DFT results

HSE06 hybrid DFT run on Ag2In2STe3 (No. 5) finished: d_min(Ag–first shell) = 2.575 Å, maximum first-shell bond length around silver = 2.844 Å
r2SCAN meta-GGA run on Ag4SiGeS6 (No. 8) finished: d_min(Ag–first shell) = 2.495 Å, maximum first-shell bond length around silver = 2.608 Å